Calculated properties

We ran DFT-PBEsol on the (10-10) surface of PdAu [R-3m] (4.1 Å thick layer) and found that its density of electronic states g(E) within roughly 0.2 eV on either side of the Fermi level is 1.041 states/eV per atom.